First-principles data

A neutral vacant lanthanum site (Va(La)) (next to 3 As, 1 Sb and 2 Te) in La4SbAs2Te (space group P2/m) (simulation box of 32 atoms) was studied in HSE12, where its DOS near E_F (about ±0.4 eV) equals 0.128 states/eV per atom.

Within LDA, NiPdPt2Sn2 (space group Pm) is found to have a DOS near E_F (about ±0.4 eV) of 0.419 states/eV per atom.

Within r2SCAN, HfTiNiSi2 (space group Pmc21) is found to have a DOS near E_F (about ±0.4 eV) of 0.458 states/eV per atom, a Hill shear modulus of 105.0 GPa, a polycrystalline Young's modulus (Hill) of 261.1 GPa, a mixing energy relative to Ti2NiSi2 and Hf2NiSi2 in the P4/mbm structure of 4.385 meV/atom, a Poisson's ratio (Voigt–Reuss–Hill average) of 0.243 and a v_L (polycrystal) of 6.324 km s⁻¹.

Within r2SCAN, Zr3CoSi3 (space group C2/m) is found to have a DOS near E_F (about ±0.4 eV) of 0.510 states/eV per atom.

A neutral As-on-P antisite in CaNi4AsP2 (space group P4/mmm) (32-atom cell) was studied in HSE06, where its DOS near E_F (about ±0.4 eV) equals 0.403 states/eV per atom.

TiTaCu (space group P4/nmm) was studied in r2SCAN+SOC, where its DOS near E_F (about ±0.4 eV) equals 0.905 states/eV per atom.

A neutral vacant lead site (Va(Pb)) in PbNbO3 (space group Pm-3m) (simulation box of 40 atoms) was studied in OFR2, where its DOS near E_F (about ±0.4 eV) equals 0.328 states/eV per atom.

An indium atom occupying a silicon lattice site (In(Si)) (5-fold site) in La2Pt4CuSi3 (space group C222) (substitution level 1/9) was studied in N12, where its DOS near E_F (about ±0.4 eV) equals 0.532 states/eV per atom.

Within HSE06, YAgAl4Ge2 (space group R-3m) is found to have a DOS near E_F (about ±0.4 eV) of 0.186 states/eV per atom.

A neutral vacant nickel site (Va(Ni)) in Mg2Rh5NiB2 (space group P4/mbm) (simulation box of 40 atoms) was studied in HSE06, where its DOS near E_F (about ±0.4 eV) equals 0.290 states/eV per atom, its spin polarization ratio near the Fermi energy equals -6.78 % and its highest spin magnetic moment among all atomic sites equals 1.365 μ_B.

Within PBEsol, Co3Cu4 (space group R-3m) is found to have a DOS near E_F (about ±0.4 eV) of 0.909 states/eV per atom, a spin polarization ratio near the Fermi energy of -59.40 % and a highest spin magnetic moment among all atomic sites of 1.582 μ_B.

Within HISS, Nb2AlC MAX phase is found to have a DOS near E_F (about ±0.4 eV) of 0.272 states/eV per atom.

Within r2SCAN, a neutral vacant cobalt site (Va(Co)) in MnCo2Si (space group P4/mmm) (simulation box of 32 atoms) is found to have a DOS near E_F (about ±0.4 eV) of 0.399 states/eV per atom, a total magnetic moment per cell of 37.08 μ_B and a highest spin magnetic moment among all atomic sites of 3.241 μ_B.

Within HSEsol, ScHfIr2 (space group P4/mmm) (remark: doubtful) is found to have a DOS near E_F (about ±0.4 eV) of 0.318 states/eV per atom.

As substituting for N in Co3N (space group P6322) (25% As) was studied in r2SCAN, where its DOS near E_F (about ±0.4 eV) equals 0.911 states/eV per atom, its spin polarization ratio near the Fermi energy equals -54.14 %, its total magnetic moment per cell equals 19.25 μ_B and its highest spin magnetic moment among all atomic sites equals 1.874 μ_B.

A silver atom occupying a niobium lattice site (Ag(Nb)) (5-fold site) in BaNb4O6 (space group P4/mmm) (substitution level 1/16) was studied in r2SCAN, where its DOS near E_F (about ±0.4 eV) equals 0.214 states/eV per atom.

Within PBEsol, a titanium atom occupying a zirconium lattice site (Ti(Zr)) (site 1 of 2) in ZrCo3B2 (space group R-3m) (substitution level 1/6) is found to have a DOS near E_F (about ±0.4 eV) of 0.580 states/eV per atom.

Within PBEsol, a neutral palladium-on-copper antisite (Pd(Cu)) (site 2 of 2) in Y5PdCu4 (space group P4/mmm) (simulation box of 40 atoms) is found to have a DOS near E_F (about ±0.4 eV) of 0.717 states/eV per atom.

A magnesium atom occupying an aluminum lattice site (Mg(Al)) (site 3 of 4) in GaAl2N2P (space group P3m1) (substitution level 1/16) was studied in PBEsol, where its DOS near E_F (about ±0.4 eV) equals 0.066 states/eV per atom.

Within N12, Ta5Ti3C8 (space group R3m) is found to have a DOS near E_F (about ±0.4 eV) of 0.300 states/eV per atom.

Within HSEsol, a neutral vacant palladium site (Va(Pd)) (12-fold site) in Pd5HgSe (space group P4/mmm) (simulation box of 28 atoms) is found to have a DOS near E_F (about ±0.4 eV) of 0.265 states/eV per atom.

NbPt2 (space group Fmmm) was studied in optB88-vdW, where its DOS near E_F (about ±0.4 eV) equals 0.483 states/eV per atom.

Within HSE06, a nitrogen atom occupying a carbon lattice site (N(C)) (next to 3 Nb and 1 Si) in ZrNb2Si2C5 (space group P3m1) (substitution level 1/20) is found to have a DOS near E_F (about ±0.4 eV) of 0.231 states/eV per atom.

Within r2SCAN, BaMgAg (space group Fmmm) is found to have a DOS near E_F (about ±0.4 eV) of 0.720 states/eV per atom.